Computed values

We ran r2SCAN on TaAl3 (tantalum trialuminide) [I4/mmm] (D022 lattice held at a constant hydrostatic tension of 2 GPa and sheared along [010] on (001), other stresses relaxed, stress and strain counted from the hydrostatically loaded state) and found that its minimum eigenvalue of the acoustic tensor at 14% shear strain is 43.9 GPa.

We ran r2SCAN on Cu1 Pd1 [Pm-3m] (sheared along [1-11] on (110), cell otherwise free to relax) and found that its minimum eigenvalue of the acoustic tensor at 3.5% shear strain is 13.8 GPa.

When PtAl2 (platinum dialuminide) [Fm-3m] (fluorite phase, relaxed tensile test along [111], constant confining pressure of 8 GPa, σ and ε referenced to the hydrostatically compressed crystal) is calculated with r2SCAN, the minimum eigenvalue of the acoustic tensor at 7.5% tensile strain is 9.0 GPa.

When AlAs (aluminium arsenide) [F-43m] (constant hydrostatic P = −2 GPa, (111)[11-2] shear, other σij relaxed, stress and strain referenced to the state under P alone) is calculated with r2SCAN, the minimum eigenvalue of the acoustic tensor at 38.5% shear strain is 4.1 GPa.